Simulation summary

Task: estimate the hybrid DFT (HSE06) result for a thin film exposing the (10-10) face of Ti-Ni-Al compound Ti2NiAl3 (film thickness ~9 Å, plane indexed on the ordered lattice, Pt replacing the outermost Al atoms).
Answer: theoretical energy gap 0.0 eV

Q: What does HSE12s give for a thin film exposing the (110) face of barium zinc germanide (Ba3Zn2Ge4) (film thickness ~8 Å, plane indexed on the ordered lattice, Cd replacing the outermost Zn atoms)?
A: The theoretical energy gap is 0.0 eV.

Q: What does HISS give for orthorhombic BaLaNO (No. 29)?
A: The theoretical energy gap is 2.4 eV.

Q: What does DFT (r2SCAN) give for the (100) surface of CaZn2Si2 (I4/mmm) (4.2 Å film)?
A: The theoretical energy gap is 0.0 eV.